| Formula | Symmetry | Case | Functional | Crystallographic density D$_x$ [g cm⁻³] | DOS at the Fermi level [per eV per atom] |
|---|---|---|---|---|---|
| Ca2Tb3Si3 | P63/mcm | no spin | r2SCAN | 5.21 | 0.563 |